First-principles data

## 4H-carborundum [P63mc], nearest-neighbor Ti_Si–Ge_Si pair, at the h site of Si and the k site of Si, spin moment 0 μB in charge state 0 and 1 μB in charge state -1
r²SCAN results
remark: the pair isn't bound at some charges; one charge would lose its carrier to a band; this method missed its lab check
transition level ε(-/0) measured from the VBM: 2.74 eV
transition level ε(-/0) measured down from the CBM: -0.13 eV

## TiN (titanium(III) nitride) [Fm-3m], unsupported 1.06-nm-thick nanosheet with (100) faces, made, thickness: 5 atomic layers, top-side adsorbate: ordered H at 5.6 atoms/nm², temperature: 300 K, transport direction: [001]
r²SCAN results
remark: not checked against measurements; the adsorbed layer is unstable against desorbing as molecules
G_ball/W: 13.9 G₀/nm
area-normalized ballistic conductance: 1.02 ×10¹⁵ S/m²
ballistic G/A as a fraction of the bulk value: 0.905
(σ/τ)/(σ/τ)_bulk at equal constant τ: 0.818
ballistic conductance normalized to the clean-film value in the same crystallographic direction: 0.864

## isolated Ir adatom on Pt(100)
transition-state theory on PBEsol with r²SCAN+rVV10's prefactor results
remark: the same calculation in r2SCAN+rVV10 missed its lab check on barriers; functionals disagree on its spin; the prefactor is assumed, and may be tenfold off
site-exchange rate per path with a top-layer atom, 25 °C: 2.6e+08 s⁻¹
site-exchange rate per path with a top-layer atom, 100 °C: 1.6e+09 s⁻¹
site-exchange rate per path with a top-layer atom, 250 °C: 1.3e+10 s⁻¹
site-exchange rate per path with a top-layer atom, 400 °C: 4.2e+10 s⁻¹

## α-aluminium oxide, nearest-neighbor Cu_i–Ca_Al pair, charge +2, spin 1, about C1 symmetry, nucleus: O with 4 Al at 1.90 to 2.13 Å and 1 Cu at 1.92 Å, 1.92 Å from the atom with the most spin
PBEsol on HSE06 geometries results
remark: the sign means little, as η is near 1
C_Q(¹⁷O): -3.37 MHz

## cubic yttrium(III) oxide [Ia-3], nearest-neighbor Si_Y–F_O pair, charge -1, C1 symmetry, local vibrational mode: the highest of 2, mainly a stretch of O-Si
r²SCAN results
remark: its lab check passed, but had no case like this
²⁸Si→³⁰Si isotope shift of the harmonic frequency for the defect's Si atom: -7.2 cm⁻¹
harmonic wavenumber shift Δν for ¹⁸O-for-¹⁶O substitution at one oxygen atom 1.71 Å from the defect's silicon: -23.8 cm⁻¹

## vitreous GeSe, one Ar atom, bottleneck of one cell, d(center–nearest atom) = 2.47 Å in the unperturbed host, guest–host d_min = 3.08 Å for Ar···Se
r²SCAN+rVV10 results
remark: not checked against measurements; a learned potential made the glass; bonds of the glass change; what the saddle joins is unconfirmed; the barrier is only a lower bound for its path; a lower path may be missing
activation energy for permeation, from the gas phase to the top of the easiest path through the glass: 1.82 eV
migration energy E_m (deepest site to the peak of the lowest-barrier path across the glass): 1.53 eV
change in the permeation barrier due to zero-point motion: 0.02 eV

## Si/Ti-terminated TiSi(210) with one Ti atom, 5.1 Å below the surface, replaced by Si, in the b < c < a setting
r²SCAN+rVV10 on rescaled rev-vdW-DF2 geometries results
remark: the same calculation in rev-vdW-DF2 missed its lab check on pure metals
ΔE_sub (Si from Si(s), Ti to Ti(s)): 4.31 eV

## transition state of the gas-phase oxidative addition Rh(Me-amd)(CO)2 + H2S → RhH(Me-amd)(SH)(CO)2, singlet path; Me-amd: N,N'-dimethylacetamidinate
ωB97X-D3(BJ) results
length of the S-H bond being cleaved: 1.65 angstrom
Mayer bond order of the scissile sulfur–hydrogen bond: 0.46
interatomic distance R(Rh-S) of the incipient bond: 2.43 angstrom
Mayer bond order of the forming Rh-S bond: 0.69
interatomic distance R(Rh-H) of the incipient bond: 1.65 angstrom
Mayer bond order of the forming Rh-H bond: 0.51